Formula	Symmetry	System	Method	Remark	Result
baddeleyite-type HfO2	-	substitutional F impurity at the O site adjacent to a substitutional F impurity at the O site (F_O–F_O), charge -2, on the O site with 3 Hf at 2.04 to 2.14 Å, atom: Hf with 5 O at 2.06 to 2.66 Å and 1 F at 2.25 Å, 1.8 Å from the defect	DFT (r2SCAN)	-	Hf Bader charge q (ground state) 1.80 e; change in Hf Bader charge relative to the perfect crystal -0.85 e
the reaction 2 MoOCl4(g) + 7/2 SiH3N(CH3)2(g) → MoSi2(s) + MoO2Cl2(g) + 3/2 SiCl4(g) + 7/2 CH3NCH2(g) + 7 H2(g)	-	-	r²SCAN+rVV10//rev-vdW-DF2	this method missed its lab check, putting depositions too far uphill	ZPE-uncorrected reaction energy (electronic energies only) -0.04 eV; Gibbs reaction energy at 200 °C, all gases at 1 bar each -5.10 eV; Gibbs reaction energy at 300 °C, all gases at 1 bar each -5.98 eV; Gibbs reaction energy at 400 °C, all gases at 1 bar each -6.87 eV
the second transition state in the aqueous oxidation of the Ge-H bond of Ge(GeH3)F2-H (a cluster model of germanium) by HO2⁻	-	3 further explicit waters, etchant at 1 mol/L, multistep oxidation; at this point: H-O forms, Ge-H breaks, O-O breaks and H transfer	B3LYP-D4/C-PCM	-	interatomic distance r(Ge-H) for the bond to the departing group 1.672 Å; imag. freq. (abs. value) 846 cm⁻¹
α-quartz SiO2	P3221	Ga on Si's site next to N on O's site, charge 0, spin 1, about C1 symmetry, nucleus: O with 1 Si at 1.59 Å and 1 Ga at 1.77 Å, 2.8 Å from the atom with the most spin	PBEsol on HSE06 geometries	-	¹⁷O Fermi contact term -5.86 MHz; ¹⁷O dipolar hyperfine coupling T (A∥ = a_iso + 2T) -6.55 MHz; electric quadrupole interaction constant eQV_zz/h of O-17 -4.52 MHz; N↑ − N↓ in the atom's Voronoi cell 0.081 electrons
the reaction CH3CH(CH3)O* → CH3C(CH3)O* + H* on Cu(111)	-	-	r²SCAN+rVV10//rev-vdW-DF2	not checked against measurements	reaction energy E_rxn, non-interacting separate adsorbates 0.63 eV
stage-1 LiC6	-	r2SCAN structure	r²SCAN + Boltzmann transport with a constant mean free path	this method missed its lab check; so anisotropic that a polycrystal's value can lie far from the mean	ordinary Hall coefficient for B ∥ a and ωcτ ≪ 1 at 295 K (RH < 0 for electrons) -3.87 ×10⁻¹⁰ m³/C; weak-field ordinary Hall constant at 295 K for a c-axis field (positive if hole-like) 0.001 ×10⁻¹⁰ m³/C; 295 K ordinary Hall coeff. (low field, avg. over directions, − for electrons, + for holes) -2.58 ×10⁻¹⁰ m³/C
substitutional F on the O site in amorphous In-Ga-O (In:Ga = 2:1)	-	at an O site originally bonded to Ga at 1.87 Å, Ga at 1.92 Å, In at 2.24 Å, Fermi level at the conduction band minimum, against ½F2 and ½O2	hybrid DFT (HSE06)	a learned potential made the glass; not checked against measurements; one site in one model; may include the glass's own relaxation	energy required to form the defect in charge state +1 -1.46 eV
Cr5B3	I4/mcm	r2SCAN structure	HSE06 + Boltzmann transport with a constant relaxation time	the same calculation in r2SCAN missed its lab check on Hall coefficients for a constant mean free path	ordinary Hall coefficient for B ∥ a and ωcτ ≪ 1 at 295 K (RH < 0 for electrons) -2.67 ×10⁻¹⁰ m³/C; weak-field ordinary Hall constant at 295 K for a c-axis field (positive if hole-like) -2.88 ×10⁻¹⁰ m³/C; 295 K ordinary Hall coeff. (low field, avg. over directions, − for electrons, + for holes) -2.74 ×10⁻¹⁰ m³/C
amorphous InGaZnO4 of low density (5.53 g/cm³)	-	O atom (bonded to 2 In and 1 Zn at 1.87 to 2.13 Å), defect-free, quenched sample 2	HSE06 on r²SCAN geometries	such values missed their lab check; a learned potential made the glass	C_Q (e²qQ/h) of ¹⁷O 5.70 MHz
4H-SiC	-	W at an interstitial site (W_i), 4H polytype, charge +1, spin 1/2, about C3v symmetry, nucleus: Si with 4 C at 1.88 to 1.89 Å, 3.67 Å from the atom with the most spin, mean of 3 alike	DD-PBE0 on HSE06 geometries	-	N↑ − N↓ in the atom's Voronoi cell 0.006 electrons
Rh(PF3)2⁻ + Cl dissociation channel of electron attachment to an isolated RhCl(PF3)2 molecule	-	-	B2GP-PLYP-D3(BJ)//ωB97X-D3(BJ)	not checked against measurements	thermodynamic threshold (T = 0 K) 0.85 eV
amorphous TiO2 film surface with an areal OH density of 4.1/nm²	-	reaction O-[C5H13O2Si]* + MoCl5 → O-MoCl4* + [C5H13O2Si]Cl* at a full inhibitor layer of trimethoxy(propyl)silane (bound by Si(nPr)(OMe)3 + H* → SiC5H13O2* + CH4O; 2.0 per nm²), less one molecule per cell,, 1.46 nm² cell	rev-vdW-DF2//r²SCAN+rVV10	not checked against measurements; from a constrained structure, not a true saddle; one patch of a glass that a learned potential made; the true top may be higher	transition-state energy referenced to the reactants at infinite separation 0.03 eV; activation energy from the adsorbed state 1.35 eV
pristine W(110)	-	tetrakis(dimethylamido)molybdenum adsorbed on a full inhibitor layer of aniline (bound by aniline → C6H6N* + ½ H2; 2.0 per nm²), less one molecule per cell,, 1.48 nm² cell, gas at 10 Pa	transition-state theory on r²SCAN+rVV10	not checked against measurements; with estimated vibrations	log10 of the equilibrium fractional coverage by the intact molecule at 250 °C, ignoring reactions 0.0
full-Heusler SnZrNi2	-	r2SCAN structure	DFT (PBEsol)	-	ρ₀λ product (constant mean free path approximation) 13.5 ×10⁻¹⁶ Ω m²
gas-phase dissociative electron attachment e⁻ + MoO(NMe2) → Mo(NMe2) + O⁻	-	-	CCSD(T)//ωB97X-D3(BJ)	not checked against measurements; some of this molecule's thresholds have a large triples correction	thermodynamic threshold (T = 0 K) 5.44 eV
SiF3⁻ + F dissociation channel of electron attachment to an isolated SiF4 molecule	-	-	PBE0-D3(BJ)//ωB97X-D3(BJ)	not checked against measurements	thermodynamic threshold (T = 0 K) 4.45 eV
one Re atom on free-standing monolayer 1H-MoS2 with a vacancy of one Mo and all its six S neighbours	-	-	r²SCAN+rVV10	this method missed its lab check; includes a lasting relaxation of the sheet; the empty opening is metastable; a second code binds it more weakly; a lower state that displaces an atom of the sheet isn't counted	binding strength at the deepest site, measured from the isolated atom (positive if bound) 7.82 eV
phosphosilicate glass with one P to eight Si (modelled as Si32P4O74)	-	one Xe atom, at one cell's lowest site, centred 2.72 Å from the nearest atom of the undisturbed glass, closest contact Xe to O 2.98 Å	rev-vdW-DF2 on r²SCAN+rVV10 geometries	not checked against measurements; the glass is a bond-switching model	insertion energy (from the gas phase, negative when bound) 0.44 eV
pristine Ru(0001)	-	reaction Ti(NMe2)4 → Ti(NMe2)3* + NMe2* (Ti(NMe2)4 = tetrakis(dimethylamido)titanium), 1.01 nm² cell, gas at 10 Pa	transition-state theory on optB88-vdW//r²SCAN+rVV10	r2SCAN+rVV10 missed its lab check on sticking probabilities; crowded by its periodic images; with estimated vibrations	log10 of the rate constant from the adsorbed state in s⁻¹ at 250 °C 6.8
gaseous VCp	-	name: (cyclopentadienyl)vanadium	CCSD(T)//ωB97X-D3(BJ)	-	ionisation energy (vertical) 5.77 eV; adiabatic ionisation potential (AIP) 5.69 eV
alpha-Al2O3	-	substitutional Zn impurity at the Al site adjacent to a substitutional C impurity at the Al site (Zn_Al–C_Al), charge 0	DFT (r2SCAN)	such values missed their lab check, which had only other elements	initial-state Al 2p core-level binding energy shift relative to the pristine crystal for an atom 3.4 Å from the defect center -0.19 eV; initial-state Al 2p core-level binding energy shift relative to the pristine crystal for an atom 3.9 Å from the defect center -0.75 eV; initial-state Al 2p core-level binding energy shift relative to the pristine crystal for an atom 4.2 Å from the defect center -0.16 eV; initial-state Al 2p core-level binding energy shift relative to the pristine crystal for an atom 5.0 Å from the defect center -0.47 eV
Zr-substitutional Ti in freestanding ML 1T-ZrS2	-	-	hybrid DFT (HSE06)	the defect holds the carrier little better than the perfect sheet does; no stable state was found at the charge between them; a charge is only barely stable; such values missed their lab check	(2+/0) thermodynamic transition level above the valence band edge 0.10 eV; (2+/0) thermodynamic transition level below the conduction band edge 1.95 eV; defect level ε(+2/0) with respect to the vacuum level -7.01 eV
the gas-phase ion-pair formation e⁻ + Ni(OH)2 → Ni(OH)⁺ + OH⁻ + e⁻	-	-	ωB97M-V//ωB97X-D3(BJ)	not checked against measurements	thermodynamic threshold (T = 0 K) 10.68 eV
bare Cu(111) versus amorphous SiO2 with 4.1 OH per nm²	-	initial uptake of bis(cyclopentadienyl)cobalt with no inhibitor, precursor at 10 Pa	transition-state theory on optB88-vdW//r²SCAN+rVV10 (no better than guessing on published processes)	r2SCAN+rVV10 missed its lab check on sticking probabilities; first steps on ideal surfaces, not a film's selectivity; one patch of a glass that a learned potential made; the slab has a lower form; this approach missed its lab check on selectivity; uptake on Cu(111) may be too high	base-10 logarithm of the uptake rate on Cu(111) relative to SiO2 at 150 °C 2.2; base-10 logarithm of the uptake rate on Cu(111) relative to SiO2 at 250 °C 0.6; base-10 logarithm of the uptake rate on Cu(111) relative to SiO2 at 350 °C -0.5